| crystal | symmetry | system | method | lattice thermal conductivity [W/(m K)] | isotopically pure lattice thermal conductivity [W/(m K)] | lattice thermal conductivity in 100 nm grains [W/(m K)] | lattice thermal diffusivity [mm²/s] | isochoric heat capacity [MJ/(m³ K)] | heat capacity weighted anharmonic linewidth percent of frequency |
|---|---|---|---|---|---|---|---|---|---|
| LaNiO2 | P4/mmm | at 300 K | r2SCAN+U | 6.9 | 7.0 | 5.5 | 2.5 | 2.70 | 3.5 |
| B14CaMg | #74 | T = 300 K | DFT (r2SCAN) | 26 | 30 | 13 | 10 | 2.53 | 0.32 |